Computed values

crystal & space group & method & formation energy from the elements [eV per atom] \\
\hline
NiCo2S4 & Fd-3m, No. 227 & r2SCAN meta-GGA & -0.54 \\
NaVO2(SeO4)·H2O & P21/c, No. 14 & HSE06 hybrid DFT & -1.41 \\